r2SCAN+rVV10 gives C2/m CuAl(001) on C2/m Ga4GeO8(001) a shortest nearest-neighbor distance across the interface of 1.77 angstrom and an interfacial dipole of -1.36 eV.
r2SCAN+rVV10 predicts that In (110) on a CaSc2O4 (001) substrate has a shortest nearest-neighbor distance across the interface of 2.20 angstrom and an interfacial dipole of 0.887 eV.